Simulation summary

According to HSE06, a strontium vacancy defect in SrLaMgTaO6 in #7 has a (1+/2+) level relative to the valence band maximum of 1.04 eV, a (1+/2+) level's depth below the conduction band minimum of 4.76 eV, a (2-/1-) level relative to the valence band maximum of 1.13 eV and a (2-/1-) level's depth below the conduction band minimum of 4.67 eV.

At the DD-RSH-CAM level, a zinc antisite on the selenium site in MgZnSe2 in #122 (remark: further charges may be stable) shows a (1-/0) level relative to the valence band maximum of 3.46 eV and a (1-/0) level's depth below the conduction band minimum of 0.37 eV.

According to r²SCAN+rVV10 with HSE06 band edges, an interstitial hydrogen atom in gallium(III) telluride (Ga2Te3) in #9 has a (1-/1+) level relative to the valence band maximum of 0.69 eV and a (1-/1+) level's depth below the conduction band minimum of 0.66 eV.

According to r²SCAN, the arsenic–arsenic complex (As_Si–As_Si) in zincblende SiGe (chemically ordered alloy) (remark: As_Si–As_Si(+2) can rearrange into a lower defect; As_Si–As_Si can rearrange into a lower defect) has a (1+/2+) level relative to the valence band maximum of 0.61 eV.

At the HSE06 level, a fluorine substitutional on selenium in Cu2HgSnTe2Se2 in #5 shows a (0/1+) level relative to the valence band maximum of 0.37 eV and a (0/1+) level's depth below the conduction band minimum of 0.00 eV.

According to HSE06, a gallium antisite on the nitrogen site in Ga7BN8 in #8 (4b site (0.08, 0.28, 0.53)) (remark: further charges may be stable) has a (0/1+) level relative to the valence band maximum of 2.30 eV, a (0/1+) level's depth below the conduction band minimum of 1.12 eV, a (1-/0) level relative to the valence band maximum of 2.96 eV and a (1-/0) level's depth below the conduction band minimum of 0.47 eV.

According to r²SCAN with HSE06 band edges, a scandium antisite on the tantalum site in scandium tantalate (ScTaO4) in #30 has a (1+/2+) level relative to the valence band maximum of 0.77 eV, a (1+/2+) level's depth below the conduction band minimum of 4.47 eV, a (2-/1-) level relative to the valence band maximum of 1.36 eV and a (2-/1-) level's depth below the conduction band minimum of 3.88 eV.

According to HSE06, a phosphorus substitutional on nitrogen in zincblende gallium nitride has a (0/1+) level relative to the valence band maximum of 0.48 eV and a (0/1+) level's depth below the conduction band minimum of 2.53 eV.

According to HSE06, Se on Cd's site in Cd4TeSe3 in Pmm2 (site 1a at 0 0 0) has a (1+/2+) level relative to the valence band maximum of 0.05 eV, a (1+/2+) level's depth below the conduction band minimum of 1.23 eV, a (0/1+) level relative to the valence band maximum of 0.29 eV and a (0/1+) level's depth below the conduction band minimum of 0.99 eV.

According to DD-RSH-CAM, an arsenic vacancy defect in luzonite Ga3AlAs4 in #215 (remark: further charges may be stable) has a (1+/3+) level relative to the valence band maximum of 0.23 eV, a (1+/3+) level's depth below the conduction band minimum of 1.61 eV, a (1-/1+) level relative to the valence band maximum of 0.93 eV, a (1-/1+) level's depth below the conduction band minimum of 0.91 eV, a (3-/1-) level relative to the valence band maximum of 1.62 eV and a (3-/1-) level's depth below the conduction band minimum of 0.22 eV.

At the r²SCAN with HSE06 band edges level, a molybdenum substitutional on antimony in cesium hexafluoroantimonate (CsSbF6) in #148 shows a (0/1+) level relative to the valence band maximum of 4.18 eV, a (0/1+) level's depth below the conduction band minimum of 3.67 eV, a (1-/0) level relative to the valence band maximum of 6.71 eV and a (1-/0) level's depth below the conduction band minimum of 1.14 eV.

At the HSE06 level, Cd on Rb's site in rock-salt RbH in Fm-3m shows a (1-/1+) level relative to the valence band maximum of 2.85 eV and a (1-/1+) level's depth below the conduction band minimum of 1.05 eV.